1. ordered HfS<sub>1.2</sub>Te<sub>0.8</sub> in P3m1, No. 156: PET-OMat-S (machine-learned potential) (remark: doubtful: it includes the strain energy of another functional's geometry) formation energy per atom -1.26 eV atom⁻¹
2. Al<sub>2</sub>GaInS<sub>2</sub>Se<sub>2</sub> in Cm, No. 8, Cm-ordered, unlike-pair fraction 67%: vdW-DF-C09 (remark: doubtful: it includes the strain energy of another functional's geometry) formation energy per atom -0.69 eV atom⁻¹
3. tetraarsenic trisulfide in R-3m, No. 166: HSE06+D3(BJ) (remark: doubtful: it includes the strain energy of another functional's geometry) formation energy per atom -0.07 eV atom⁻¹
4. Cd<sub>2</sub>La<sub>5</sub>Sn in I4/mcm, No. 140: r2SCAN+D3(BJ)+SOC formation energy per atom -0.45 eV atom⁻¹
5. AgRhSe<sub>2</sub> in R-3m, No. 166: LDA formation energy per atom -0.14 eV atom⁻¹
6. BrLiO<sub>2</sub> in Cmcm, No. 63: RPA@r2SCAN (remark: doubtful: it includes the strain energy of another functional's geometry) formation energy per atom -0.76 eV atom⁻¹
7. Au<sub>5</sub>MgP in P4/mmm, No. 123: r2SCAN formation energy per atom -0.13 eV atom⁻¹
8. CdNi2 in Pnma: HSE06 (remark: doubtful: the cell isn't fully relaxed) formation energy per atom 0.04 eV atom⁻¹
9. rock-salt mercuric oxide, initially in the B1 phase: MACE-MPA-0 (machine-learned potential) formation energy per atom -0.27 eV atom⁻¹ [experimental value: HgO (yellow, Pnma): formation enthalpy = -90 kJ/mol, or -0.466 eV/atom (298 K)]
10. Ir8Si in I4/mmm: HSE06 formation energy per atom -0.02 eV atom⁻¹
11. Ga2SbAs in P-6m2: BEEF-vdW formation energy per atom 0.05 eV atom⁻¹
12. Ag<sub>5</sub>AsGa in P4/mmm, No. 123: OFR2 formation energy per atom 0.08 eV atom⁻¹
13. AlGaInTe<sub>4</sub> in P-42<sub>1</sub>m, No. 113, P-4-ordered, unlike-pair fraction 33%: PBEsol formation energy per atom -0.25 eV atom⁻¹
14. Fe<sub>4</sub>Ni<sub>3</sub>Pt in C2, No. 5: HSE06 (remark: doubtful: it includes the strain energy of another functional's geometry) formation energy per atom -0.20 eV atom⁻¹
15. AlSc<sub>6</sub>Zn<sub>5</sub> in Cmmm, No. 65: N12 formation energy per atom -0.34 eV atom⁻¹
16. BNi<sub>6</sub>Sc<sub>2</sub> in Fm-3m, No. 225: LDA formation energy per atom -0.56 eV atom⁻¹
17. Nb<sub>3</sub>S<sub>5</sub>Se in P3m1, No. 156: rev-vdW-DF2 formation energy per atom -1.16 eV atom⁻¹
18. Cd2ZnO3 in P-3m1: r2SCAN formation energy per atom -1.32 eV atom⁻¹
19. Cs<sub>2</sub>PdTe<sub>2</sub> in Immm, No. 71: MACE-MPA-0 (machine-learned potential) formation energy per atom -0.83 eV atom⁻¹
20. Ba<sub>2</sub>Mg<sub>2</sub>Sb<sub>3</sub> in C2/m, No. 12: r2SCAN formation energy per atom -1.03 eV atom⁻¹
21. MnSc<sub>2</sub>Ta in Imm2, No. 44: PET-OMat-S (machine-learned potential) formation energy per atom 0.03 eV atom⁻¹
22. Cr<sub>3</sub>Te<sub>4</sub> in R-3, No. 148: SevenNet-0 (machine-learned potential) formation energy per atom -0.16 eV atom⁻¹
23. HfPd5 in Cmmm: PBEsol formation energy per atom -0.64 eV atom⁻¹
24. AlCuPtTi in F-43m, No. 216: rev-vdW-DF2 (remark: doubtful: it includes the strain energy of another functional's geometry) formation energy per atom -0.72 eV atom⁻¹
25. NaS<sub>4</sub>U in R-3m, No. 166: r2SCAN formation energy per atom -1.03 eV atom⁻¹
26. C<sub>4</sub>Ta<sub>3</sub>V in Pm-3m, No. 221: PBEsol formation energy per atom -0.61 eV atom⁻¹
27. AgBaGa<sub>2</sub>Pb in Imm2, No. 44: vdW-DF (remark: doubtful: it includes the strain energy of another functional's geometry) formation energy per atom -0.34 eV atom⁻¹
28. Co<sub>8</sub>TiW<sub>3</sub> in P3m1, No. 156: PET-OMat-S (machine-learned potential) formation energy per atom -0.06 eV atom⁻¹
29. Ir<sub>5</sub>NiSi<sub>6</sub> in C2/m, No. 12: r2SCAN (remark: doubtful: it includes the strain energy of another functional's geometry) formation energy per atom -0.44 eV atom⁻¹
30. Nb<sub>2</sub>Ru in I4/mmm, No. 139: r2SCAN+rVV10 formation energy per atom -0.20 eV atom⁻¹
31. Zr3NbGa2C2 in P-3m1: PBEsol formation energy per atom -0.76 eV atom⁻¹
32. AgCuHgSiS4 in I-4: HSE06 formation energy per atom -0.46 eV atom⁻¹